Simulation summary

Si(100)-2×1 fully covered by F-Si-Si-F dimers, one impact of a neutral 25 eV Kr atom, θ = 0°, impact point 0.1 Å from the uppermost Si atom, impact parameter 0.59 Å to an F at +1.5 Å and 0.10 Å to an Si at 0 Å relative to the top, T_s = 0 K by r2SCAN molecular dynamics (remark: not checked against measurements; one trajectory, not a mean) => outgoing kinetic energy of the scattered krypton projectile 1.23 eV, Kr energy retention on reflection 4.9 %, exit angle of the scattered Kr from the surface normal 16 degrees, scattering angle of reflected Kr relative to the incident direction 164 degrees
the aqueous oxidation of the Si-Si bond of SiH(OH)-Si on an edge of a ten-atom cage cut from silicon and capped with H, as on a (100) face (a cluster model of silicon) by H2O2 with HCl, 3 further explicit waters, etchant at 1 mol/L, its parts already together, multistep oxidation by ωB97M-V/C-PCM//B3LYP-D4 (remark: this method missed its lab check; in ωB97M-V/SMD it lies below a neighboring minimum, so is no barrier from that side) => ΔG‡(TS1) vs. separated reactants (Si–O formation + H transfer, 25 °C) 41.8 kJ/mol
transition state in the aqueous cleavage of the Hf-N bond of Hf(OH)3-NH2 (a cluster model of the oxidised surface of a nitride of Hf) by acid hydrolysis with H3O⁺, 3 further explicit waters, etchant at 1 mol/L, hydrolysis; at this point: Hf-N breaks by B3LYP-D4/C-PCM => magnitude of the unstable-mode frequency 176 cm-1
CH3CHCH2* → CH3CCH2* + H*, Al/Cu-terminated η2-CuAl(001), axes b < c < a by r2SCAN+rVV10//rev-vdW-DF2 (remark: the same calculation in rev-vdW-DF2 missed its lab check) => forward activation barrier from the adsorbed reactant 1.26 eV, transition-state energy referenced to the vapour-phase reactant 0.01 eV
o-HfO2 (Pca21), Ti_Hf, charge -1, spin 1/2, about C1 symmetry, nucleus: O with 1 Ti at 2.03 Å and 2 Hf at 2.10 Å, 2.03 Å from the atom with the most spin by HSE06 hybrid DFT (remark: the electron may be partly the host's own) => PAW-sphere p spin population of the atom -0.002 electrons
beta-N4Si3, Hf_Si–Va_N center, charge 0, spin 1/2, on the N site with 3 Si at a mean 1.73 Å, about Cs symmetry, nucleus: Hf with 4 N at 2.01 to 2.74 Å, part of the defect and with the most spin by HSE06 hybrid DFT (remark: hardly checked against measurements for such a metal; the orbital term is left out, and may be large; the isotropic part lacks core polarization) => A_iso(¹⁷⁷Hf) -5.11 MHz, axial part (A∥ − A_iso)/2 of the ¹⁷⁷Hf hyperfine tensor 12.7 MHz
bare Pd(111), C atom (bonded to H, 2 C and Hf; one of 5 alike) of intact adsorbed HfCp(NMe2)3, coverage 0.95 per nm² by PBEsol ΔSCF on r2SCAN+rVV10 geometries (remark: not checked against measurements; the hole is probably overscreened in this small cell; a charge-transfer final state, so the main line may lie higher) => core-level C 1s binding-energy shift (relative to C bonded to H, 2 C and Hf in gaseous HfCp(NMe2)3, after adding the adsorbate-free surface's work function) 0.51 eV
amorphous SiO2 on amorphous InGaZnO4, O vacancy with added S (charge 0; 1.5 Å into the amorphous InGaZnO4 from the interface; nearest its centre are S at 0.0 Å, In at 2.5 Å and In at 2.5 Å) in a stack by PBEsol on HSE06 geometries (remark: atoms' shifts narrowly missed their lab check; one small model of the interface) => O 1s ΔBE due to the defect (initial state, single atom, r = 3.2 Å from the defect centre) -0.11 eV, initial-state O 1s BE shift due to the defect for the atom with the 3rd highest of 3 distinct values 3.3 Å from its center -0.13 eV, initial-state contribution to the defect-induced O 1s binding-energy shift ΔE_B of an individual atom 3.3 Å from the defect center (algebraically 2nd highest of 3 distinct shifts at that distance) -0.06 eV, defect-induced ΔE_B(O 1s) (initial state, one atom 3.3 Å from the defect center, highest of 3 distinct values there) 0.08 eV, O 1s ΔBE due to the defect (initial state, single atom, r = 3.4 Å from the defect centre) 0.02 eV, Zn 2p ΔBE due to the defect (initial state, single atom, r = 3.5 Å from the defect centre) -0.01 eV
loss of H⁺ and H2O from [Au(C3H3O4)(OH)(H2O)2]⁺ to give [Au(C3H2O4)(OH)(H2O)] in water, ligand, in any protonation state: malonate by DLPNO-CCSD(T)/CBS//B3LYP-D4 plus ωB97M-V/SMD solvation with no outer waters and a literature proton hydration energy (remark: the same calculation in ωB97M-V/SMD missed its lab check; the method's mean absolute error on like measurements is 4.4 log units) => −log K_a at 25 °C -7.4
Hf0.5Zr0.5O2 (polar orthorhombic Pca2₁) doped with Sc on 12.5% of the cation sublattice and charge-balanced by vacancies on 3.12% of O sites, polar-phase (111) in-plane lattice, ε_∥ = +2%, this phase in its lowest-energy epitaxial orientation, single quasirandom Hf14Zr14Sc4O62 supercell by GGA-PBEsol (remark: not checked against measurements; the best-oriented polar phase is strongly distorted) => minimum pseudocubic lattice parameter 5.079 Å, b_pc (a_pc ≤ b_pc ≤ c_pc) 5.106 Å, length of the longest pseudocubic cell edge 5.246 Å
hexagonal La2O3, Ge_La–N_O center, most stable configuration of each charge state by r2SCAN meta-GGA (remark: not checked against measurements) => V_rel (q = 0) -1.3 Å³, slope of the defect formation energy versus biaxial strain in the (001) plane (tensile positive) for charge state 0 168 meV/%, formation energy change per unit tensile strain under [100] uniaxial stress, defect charge 0 32 meV/%
amorphous In-Zn oxide (In:Zn = 5:1), O atom (bonded to 4 In; 2.92 Å from the defect) at an O vacancy holding one H (charge +1; as H on metal; the missing O was bonded to 3 In; nearest metals In at 2.1 Å, In at 2.3 Å, In at 2.4 Å, Zn at 3.1 Å and In at 3.8 Å) by r2SCAN meta-GGA (remark: not checked against measurements; a learned potential made the glass; without the cell's charged background, about 0.2 eV higher per unit of positive charge; with the core hole its sign may differ) => initial-state chemical shift of the O 1s binding energy from its mean in the defect-free film 0.18 eV, defect-induced initial-state shift in the O 1s binding energy of the same atom 0.02 eV